First-principles data

RuCp2 adsorbed on dried amorphous SiO2, with strained, exposed Si and 1.4 free OH per nm², coverage 0.69 per nm², intact | HSE06-D3//r2SCAN+rVV10 (remark: the same calculation in r2SCAN+rVV10 missed its lab check; one small patch, and a learned potential made the glass; the surface is metastable, as it has a lower form) | adsorption energy, negative when adsorption is favourable -0.87 eV